{"formula": "Si3BP5", "sg": "P-3m1", "xc": "r2SCAN+rVV10", "net moment [μB/atom]": 0.00}
{"formula": "Zn3In2O4", "sg": "P-3m1", "xc": "r²SCAN", "net moment [μB/atom]": 0.00}